Calculated properties

α-cristobalite SiO₂ (101) with silanol number αOH = 4.9 nm⁻² (single silanols), C atom (in C7H13N2Zr; bonded to H, 2 C and Zr; one of 5 alike) of the adsorbed product of the step O-Zr(C5H5)(NMe2)2* + NH3 → O-Zr(C5H5)(NH2)(NMe2)* + HNMe2 (earlier: ZrCp(NMe2)3 binds at O-H and loses NMe2 as HNMe2), adsorption density 0.61 nm⁻²
functional: PBEsol ΔSCF on r2SCAN+rVV10 geometries
remark: not checked against measurements; the product may have lower forms
core-level C 1s binding-energy shift (relative to C bonded to H, 2 C and Zr in gaseous ZrCp(NMe2)3): 0.37 eV

clean NiSi(010) (Pnma setting, b the shortest axis), C atom (bonded to 3 H and C; one of 4 alike) of intact adsorbed SiH3(NiPr2), adsorption density 0.89 nm⁻²
functional: r2SCAN ΔSCF on r2SCAN+rVV10 geometries
remark: not checked against measurements; the thin slab distorts; the surface is metastable, as it has a lower form
core-level C 1s binding-energy shift (relative to C bonded to 3 H and C in gaseous SiH3(NiPr2), after adding the adsorbate-free surface's work function): -0.82 eV
initial-state part of the C 1s shift (relative to C bonded to 3 H and C in gaseous SiH3(NiPr2), after adding the adsorbate-free surface's work function): 1.46 eV
final-state (screening) part of the C 1s shift (relative to C bonded to 3 H and C in gaseous SiH3(NiPr2), after adding the adsorbate-free surface's work function): -2.28 eV

Ir(111), with a quarter layer of O in fcc hollows (2×2), C atom (in C6H15O3Si; bonded to 2 H, O and C; C-O 1.42 Å, C-C 1.51 Å; one of 2 alike) of reacted Si(OEt)4 (split into C6H15O3Si (on Ir and O) and C2H5O (on Ir)), coverage 0.98 per nm²
functional: PBEsol ΔSCF on r2SCAN+rVV10 geometries
remark: not checked against measurements; other products may be lower
core-level C 1s binding-energy shift (relative to C bonded to 2 H, O and C in gaseous Si(OEt)4, after adding the adsorbate-free surface's work function): -0.67 eV

clean Cu(111), C atom (in C5CrO5; bonded to O and Cr, and to Cu of the surface; one of 4 alike) of reacted Cr(CO)6 (split into C5CrO5 (on Cu) and CO (on Cu)), adsorption density 1.14 nm⁻²
functional: PBEsol ΔSCF on r2SCAN+rVV10 geometries
remark: not checked against measurements; other products may be lower
core-level C 1s binding-energy shift (relative to C bonded to O and Cr in gaseous Cr(CO)6, after adding the adsorbate-free surface's work function): -2.58 eV

amorphous Si3N4 with 4.3 NH2 and 4.3 NH per nm², C atom (in C2H4; bonded to 2 H and C, and to N of the surface) of reacted C2H4 (inserted into a surface Si-N bond), coverage 0.86 per nm²
functional: HSE06 ΔSCF on r2SCAN+rVV10 geometries
remark: not checked against measurements; one small patch, and a learned potential made the glass; the surface is metastable, as it has a lower form; other products may be lower
core-level C 1s binding-energy shift (relative to C bonded to 2 H and C in gaseous C2H4): -1.76 eV

dimerized Si(100) (2×1) with a monolayer of H, one on each dimer atom, C atom (in C2H6Ga; bonded to 3 H and Ga; one of 2 alike) of reacted GaMe3 (split into C2H6Ga (on Si) and CH3 (on Si)), adsorption density 0.85 nm⁻²
functional: HSE06 ΔSCF on r2SCAN+rVV10 geometries
remark: not checked against measurements; other products may be lower
core-level C 1s binding-energy shift (relative to C bonded to 3 H and Ga in gaseous GaMe3): -1.01 eV

amorphous Al₂O₃ bearing 7.2 OH groups per square nanometer, C atom (bonded to 2 H and 2 C; one of 2 alike) of intact adsorbed trimethyl(pyrrolidino)silane, adsorption density 0.90 nm⁻²
functional: PBEsol ΔSCF on r2SCAN+rVV10 geometries
remark: not checked against measurements; one small patch, and a learned potential made the glass; the surface is metastable, as it has a lower form; a bond of the surface opens
core-level C 1s binding-energy shift (relative to C bonded to 2 H and 2 C in gaseous SiMe3(NC4H8)): 0.13 eV

Ru(0001), with a quarter layer of O in hcp hollows (2×2), C atom (bonded to 3 H and Si; C-Si 1.86 Å; one of 4 alike) of intact adsorbed SiMe3(NHSiMe3), coverage 0.99 per nm²
functional: r2SCAN ΔSCF on r2SCAN+rVV10 geometries
remark: not checked against measurements; the hole is probably overscreened in this small cell
core-level C 1s binding-energy shift (relative to C bonded to 3 H and Si in gaseous SiMe3(NHSiMe3), after adding the adsorbate-free surface's work function): -0.20 eV
final-state (screening) part of the C 1s shift (relative to C bonded to 3 H and Si in gaseous SiMe3(NHSiMe3), after adding the adsorbate-free surface's work function): -1.26 eV

surface-hydroxylated m-ZrO₂(-111) (4.5 OH_br/nm²), C atom (in C4H13N2OZr; bonded to 3 H and N; one of 4 alike) of the adsorbed product of the step O-Zr(NMe2)3* + H2O → O-Zr(NMe2)2(OH)* + HNMe2 (earlier: Zr(NMe2)4 binds at O-H and loses NMe2 as HNMe2), adsorption density 0.75 nm⁻²
functional: PBEsol ΔSCF on r2SCAN+rVV10 geometries
remark: not checked against measurements; the product may have lower forms
core-level C 1s binding-energy shift (relative to C bonded to 3 H and N in gaseous Zr(NMe2)4): -0.92 eV

clean W(110), C atom (in C4F3; bonded to F and C, and to 2 W of the surface) of reacted hexafluorobutadiene (split into 3 × F (on W) and C4F3 (on W)), adsorption density 0.88 nm⁻²
functional: r2SCAN ΔSCF on r2SCAN+rVV10 geometries
remark: not checked against measurements; other products may be lower
core-level C 1s binding-energy shift (relative to C bonded to 2 F and C in gaseous C4F6, after adding the adsorbate-free surface's work function): -5.89 eV
initial-state part of the C 1s shift (relative to C bonded to 2 F and C in gaseous C4F6, after adding the adsorbate-free surface's work function): -2.53 eV
final-state (screening) part of the C 1s shift (relative to C bonded to 2 F and C in gaseous C4F6, after adding the adsorbate-free surface's work function): -3.36 eV

clean Co(0001), C atom (in C4H9S; bonded to 3 H and C) of reacted BuSH (split into C4H9S (on Co) and H (on Co)), adsorption density 1.19 nm⁻²
functional: RPBE ΔSCF on r2SCAN+rVV10 geometries
remark: not checked against measurements; other products may be lower; the hole is probably overscreened in this small cell
core-level C 1s binding-energy shift (relative to C bonded to 3 H and C in gaseous BuSH, after adding the adsorbate-free surface's work function): -1.22 eV

hydroxylated monoclinic HfO2(-111), with 2.3 terminal OH and 2.3 bridging OH per nm², C atom (bonded to 3 H and C) of intact adsorbed butanal, coverage 0.76 per nm²
functional: PBEsol ΔSCF on r2SCAN+rVV10 geometries
remark: not checked against measurements; a bond of the surface opens
core-level C 1s binding-energy shift (relative to C bonded to 3 H and C in gaseous butanal): -1.07 eV